Simulation summary

Task: estimate the SevenNet-0 (machine-learned potential) result for a neutral Fe vacancy in WMnFe4 [F-43m] (24-atom cell, from the pure elements).
Answer: defect formation energy 0.75 eV

Task: estimate the DFT-PBEsol result for the neutral point defect V$_{\mathrm{In}}$ (6-fold site) in monoclinic Ba$_{3}$Mg$_{2}$In$_{7}$ [#12] (36-atom simulation cell, with respect to the elemental phases).
Answer: defect formation energy 1.27 eV

Q: What does DFT-PBEsol give for the neutral point defect Al$_{\mathrm{Au}}$ (site 3 of 5) in tetragonal Au$_{14}$AgAl [#123] (32-atom simulation cell, with respect to the elemental phases)?
A: The defect formation energy is -0.93 eV.

Q: What does PET-OMat-S (machine-learned potential) give for the neutral point defect Zr$_{\mathrm{Ti}}$ in a sheet of ordered Zr$_{0.25}$Ti$_{0.75}$Se$_{2}$ (36-atom simulation cell, with respect to the elemental phases)?
A: The defect formation energy is -0.65 eV.

Task: estimate the SevenNet-l3i5 (machine-learned potential) result for the neutral point defect O$_{\mathrm{i}}$ in rhombohedral Y$_{6}$IrO$_{12}$ [#148] (38-atom simulation cell, with respect to the elemental phases).
Answer: defect formation energy 1.25 eV

Q: What does DFT (r2SCAN) give for the neutral point defect V$_{\mathrm{Se}}$ in orthorhombic BeZn$_{3}$S$_{2}$Se$_{2}$ [#35] (32-atom simulation cell, with respect to the elemental phases)?
A: The defect formation energy is 3.52 eV.

Task: estimate the r2SCAN+rVV10 result for a neutral Fe vacancy (site 1 of 3) in Fe7Ni [I4/mmm] (32-atom cell, Fe-rich).
Answer: defect formation energy 1.69 eV

Q: What does DFT-PBEsol give for a neutral Al-on-Ni antisite (site 2 of 3) in RhCo2Ni3Al6 [Amm2] (24-atom cell, from the pure elements)?
A: The defect formation energy is 1.82 eV.

Task: estimate the DFT-PBEsol result for the neutral point defect V$_{\mathrm{Ge}}$ (9-fold site) in hexagonal TiNbGe [#189] (27-atom simulation cell, with respect to the elemental phases).
Answer: defect formation energy 3.26 eV

Q: What does vdW-DF give for the neutral point defect O$_{\mathrm{i}}$ in triclinic Ba$_{8}$IrO$_{2}$ [#2] (33-atom simulation cell, with respect to the elemental phases) (remark: doubtful: it includes the strain energy of another functional's geometry)?
A: The defect formation energy is -4.94 eV.

Task: estimate the PET-OMAD-S (machine-learned potential) result for the neutral point defect V$_{\mathrm{Pt}}$ (site 3 of 5) in tetragonal Pt$_{12}$AgZn$_{3}$ [#123] (32-atom simulation cell, with respect to the elemental phases).
Answer: defect formation energy 1.39 eV

Q: What does TM give for the neutral point defect V$_{\mathrm{Te}}$ (next to 3 In and 3 Y) in rhombohedral YIn$_{3}$Te$_{4}$ [#166] (32-atom simulation cell, with respect to the elemental phases) (remark: doubtful: it includes the strain energy of another functional's geometry)?
A: The defect formation energy is 2.87 eV.

Task: estimate the rSCAN result for the neutral point defect V$_{\mathrm{K}}$ in cubic K$_{2}$LiAlH$_{6}$ (40-atom simulation cell, with respect to the elemental phases) (remark: doubtful: it includes the strain energy of another functional's geometry).
Answer: defect formation energy 3.52 eV

Q: What does r2SCAN+SOC give for the neutral point defect V$_{\mathrm{Sc}}$ in tetragonal Sr$_{2}$ScPt$_{4}$Zn$_{3}$ [#115] (40-atom simulation cell, with respect to the elemental phases) (remark: doubtful: it includes the strain energy of another functional's geometry)?
A: The defect formation energy is 2.68 eV.

Task: estimate the DFT-PBEsol result for the neutral point defect B$_{\mathrm{i}}$ in trigonal Ti$_{6}$NO$_{2}$ [#162] (27-atom simulation cell, with respect to the elemental phases).
Answer: defect formation energy -0.42 eV

Task: estimate the DFT-PBEsol result for the neutral point defect Si$_{\mathrm{Ti}}$ in orthorhombic TiSi$_{4}$C$_{5}$ [#44] (50-atom simulation cell, with respect to the elemental phases).
Answer: defect formation energy -0.83 eV